Calculations on Hf₂Ti₃Ni₂ (C2/m, No. 12) with r²SCAN yield an elastic constant (C46) of -11.9 GPa. Calculations on MgGa6Sn (P4/mmm) with r²SCAN (remark: elastically unstable) yield an elastic constant (C11) of 76.8 GPa, an elastic constant (C12) of 46.4 GPa, an elastic constant (C13) of 47.0 GPa, an elastic constant (C33) of 68.0 GPa, an elastic constant (C44) of -3.3 GPa and an elastic constant (C66) of 20.7 GPa. Calculations on Pr₆CoBr₁₀ (P1̄, No. 2) with r²SCAN+rVV10 yield an elastic constant (C11) of 44.3 GPa, an elastic constant (C12) of 6.2 GPa, an elastic constant (C13) of 11.6 GPa, an elastic constant (C22) of 43.9 GPa, an elastic constant (C23) of 6.1 GPa and an elastic constant (C33) of 41.1 GPa. Calculations on potassium calcium chloride (Pm3̄m, No. 221) with r²SCAN+rVV10 yield an elastic constant (C11) of 67.8 GPa, an elastic constant (C12) of 9.1 GPa and an elastic constant (C44) of 8.6 GPa.